r²SCAN+rVV10 predicts that a random substitutional alloy of Zr$_{0.852}$Te$_{0.148}$Se$_2$ (space group P$\bar{3}$m1) has a volume per atom of 26.0 Å^3/atom.